Task: estimate the rVV10 result for CdTeMoO$_{6}$ (P$\bar{4}$2$_{1}$m, no. 113) (under uniaxial strain of +3% in the [110] direction, other dimensions fixed).
Answer: theoretical minimum vertical band gap 3.139 eV
In the lab, unstrained CdTeMoO6 (tetragonal, P-421m) shows a band gap of 3.59 eV.